Computed values

DFT-r2SCAN predicts that iridium dissolved at low concentration in Y2BiO2 [I4/mmm] (remark: it replaces Bi; with a chemical potential of -0.93 eV for the replaced atom) has a heat of solution from its element of 1.39 eV.